Computed values

clean (100) surface of silicon with p(2×2) ordering of buckled dimers, C atom (bonded to 2 H and 2 C; 3.0 Å above the adsorbate-free surface's top heavy atom) of intact adsorbed BuSH, coverage 0.85 per nm²; r²SCAN ΔSCF on r²SCAN+rVV10 geometries (remark: its lab check passed, but had no case like this); E_B(C 1s) (adsorbate-free surface E_vac = 0, calibrated to one experimental line) 290.47 eV
amorphous SiO2 with 4.1 OH per nm², C atom (in a molecule with no bond to the surface; bonded to 2 H, N and C; one of 2 alike) of intact adsorbed SiMe3(NEt2), coverage 0.69 per nm²; PBEsol ΔSCF on r²SCAN+rVV10 geometries (remark: its lab check passed, but had no case like this; one small patch, and a learned potential made the glass; the surface is metastable, as it has a lower form; at best metastable, as a reacted form is lower); E_B(C 1s) (adsorbate-free surface E_vac = 0, calibrated to one experimental line) 291.46 eV
Ir(111) with a quarter monolayer of O adsorbed at fcc hollows in a (2×2) pattern, C atom (bonded to 3 H and Si; one of 2 alike) of intact adsorbed SiMe2(NMe2)2, coverage 0.98 per nm²; r²SCAN ΔSCF on r²SCAN+rVV10 geometries (remark: its lab check passed, but had no case like this); C 1s core-electron binding energy (CEBE) from E_F on a scale anchored to one measured line 284.18 eV
hydroxylated monoclinic HfO2(-111) surface (2.3 terminal OH/nm², 2.3 bridging OH/nm²), C atom (bonded to O and Co) of intact adsorbed CoCp(CO)2, coverage 0.76 per nm²; PBEsol ΔSCF on r²SCAN+rVV10 geometries (remark: its lab check passed, but had no case like this; a bond of the surface opens; less sure, as electrons probably drifted into a level that the hole pulls down); E_B(C 1s) (adsorbate-free surface E_vac = 0, calibrated to one experimental line) 291.58 eV
(2×2)-O_hcp/Ru(0001) at θ_O = 0.25, C atom (in C2H6N; bonded to 3 H and N; C-N 1.47 Å) of the adsorbed product of the step Ti(NMe2)4 → Ti(NMe2)3* + NMe2*, coverage 0.99 per nm²; RPBE ΔSCF on r²SCAN+rVV10 geometries (remark: its lab check passed, but had no case like this; the product may have lower forms); C 1s core-electron binding energy (CEBE) from E_F on a scale anchored to one measured line 285.27 eV
gaseous trifluoroacetylacetone (enol) (Htfac), C atom (bonded to H and 2 C), isolated molecule; HSE06 ΔSCF on r²SCAN+rVV10 geometries; C 1s CEBE (vs. vacuum, calibrated to one measured line) 290.95 eV; shift in C 1s core ionisation energy relative to carbon attached to 4 H in CH4 gas 0.11 eV
clean α-Al2O3(0001), C atom (in C4H10AlO; bonded to 3 H and Al, and to Al of the surface) of reacted AlMe2(OiPr) (split into C4H10AlO (on Al and O) and CH3 (on Al)), coverage 0.73 per nm²; r²SCAN ΔSCF on r²SCAN+rVV10 geometries (remark: its lab check passed, but had no case like this; other products may be lower); E_B(C 1s) (adsorbate-free surface E_vac = 0, calibrated to one experimental line) 289.76 eV
clean Cu(111), C atom (in C8H8O2Ru; bonded to 2 H and 2 C; one of 2 alike) of reacted tricarbonyl(1,3-cyclohexadiene)ruthenium (split into C8H8O2Ru (on Cu) and CO (on Cu)), coverage 1.14 per nm²; RPBE ΔSCF on r²SCAN+rVV10 geometries (remark: its lab check passed, but had no case like this; other products may be lower; the hole is probably overscreened in this small cell; a charge-transfer final state, so the main line may lie higher); C 1s core-electron binding energy (CEBE) from E_F on a scale anchored to one measured line 284.93 eV
bare Mo(110), C atom (in C3H7Si; bonded to 3 H and C) of reacted Si(nPr)Cl3 (split into C3H7Si (on Mo) and 3 × Cl (on Mo)), coverage 0.89 per nm²; r²SCAN ΔSCF on r²SCAN+rVV10 geometries (remark: its lab check passed, but had no case like this; other products may be lower; the hole is probably overscreened in this small cell; a charge-transfer final state, so the main line may lie higher); C 1s core-electron binding energy (CEBE) from E_F on a scale anchored to one measured line 285.18 eV
gaseous tetraethoxozirconium (Zr(OEt)4), C atom (bonded to 3 H and C; one of 4 alike), isolated molecule; HSE06 ΔSCF on r²SCAN+rVV10 geometries (remark: its lab check passed, but lacked some of these elements); C 1s CEBE (vs. vacuum, calibrated to one measured line) 290.34 eV; shift in C 1s core ionisation energy relative to carbon attached to 4 H in CH4 gas -0.50 eV